DFT results

## amorphous form of InGaZnO₄, O atom (of those within 4 Å) whose 1s level changes most at an O vacancy (charge +2)
LAK with a full core hole on r2SCAN geometries results
remark: such values missed their lab check; a learned potential made the glass; some sites include a lasting rearrangement of the glass
O K-edge NEXAFS centroid shift scatter (1σ, N = 64 sites): 0.28 eV
shift in the centre of gravity of the O K-edge absorption with respect to the same atom in the absence of the defect, mean across the 3 sites with 2 Ga and 2 Zn bonded neighbours: -0.08 eV
shift in the centre of gravity of the O K-edge absorption with respect to the same atom in the absence of the defect, mean across the 4 sites with 2 In and 1 Ga bonded neighbours: -0.23 eV
shift of the centroid of the O K-edge absorption (relative to the same atom without the defect, mean over the 9 sites where it's bonded to 2 In, 1 Ga and 1 Zn): -0.02 eV
shift in the centre of gravity of the O K-edge absorption with respect to the same atom in the absence of the defect, mean across the 6 sites with 3 In and 1 Ga bonded neighbours: -0.31 eV
shift in the centre of gravity of the O K-edge absorption with respect to the same atom in the absence of the defect, mean across the 4 sites with 3 In and 1 Zn bonded neighbours: -0.09 eV

## amorphous multicomponent oxide with In, Ga and Zn cations in a mole ratio of 1:1:4, hydroxyl's O at interstitial H (charge +1)
r2SCAN with half a core hole results
remark: such values missed their lab check; a learned potential made the glass; some sites include a lasting rearrangement of the glass
O K-edge NEXAFS centroid shift scatter (1σ, N = 15 sites): 0.25 eV
shift in the centre of gravity of the O K-edge absorption with respect to the same atom in the absence of the defect, mean across the 3 sites with 1 Ga and 2 Zn bonded neighbours: 1.42 eV
shift in the centre of gravity of the O K-edge absorption with respect to the same atom in the absence of the defect, mean across the 4 sites with 1 In and 2 Zn bonded neighbours: 1.50 eV
shift of the centroid of the O K-edge absorption (relative to the same atom without the defect, mean over the 3 sites where it's bonded to 3 Zn): 1.25 eV